Simulation summary

| crystal | system | method | remark | initial-state part of the Sn 3d5/2 shift (relative to Sn bonded to 4 N in gaseous Sn(NMe2)4) [eV] |
|---|---|---|---|---|
| amorphous Si3N4 with NH2 and NH surface densities of 4.3 and 4.3 nm⁻², respectively | Sn atom (bonded to 4 N, and to N of the surface) of intact adsorbed Sn(NMe2)4, areal coverage of 0.86 per square nanometer | r2SCAN ΔSCF on r2SCAN+rVV10 geometries | not checked against measurements; one small patch, and a learned potential made the glass; the surface is metastable, as it has a lower form; partly dissociated, with a bond stretched by over 18%; a bond of the surface opens | 0.52 |